formula	system	method	remark	C_Q(¹⁷O) [MHz]	η (EFG)
amorphous In-Ga-Zn oxide (In:Ga:Zn = 1:4:1)	O atom (bonded to 3 Ga; 2.45 Å from the defect) at an O vacancy holding two H (charge +2; as one H on metal and a hydroxyl; the missing O was bonded to 1 In, 1 Ga and 2 Zn; nearest metals Zn at 1.9 Å, Zn at 2.0 Å, Ga at 2.2 Å, In at 2.4 Å and Ga at 3.5 Å)	r²SCAN	such values missed their lab check; a learned potential made the glass; the structure isn't a minimum in HSE06	4.56	0.74